DFT results

With r2SCAN shifted to the HSE06 gap, we obtain for Ba4Hf3O10 in I4/mmm, #139 a photon energy at which the direct absorption coefficient reaches 1 μm⁻¹ of 5.39 eV, a computed energy difference ΔE (absorption onset minus band gap) of 0.20 eV, a photon energy at which the direct absorption coefficient reaches 10 μm⁻¹ of 6.06 eV, a direct absorption coefficient at 589 nm of 0.00 per μm and an ideal solar cell efficiency for a 0.5 μm thick absorber with direct absorption only of 0.0 %.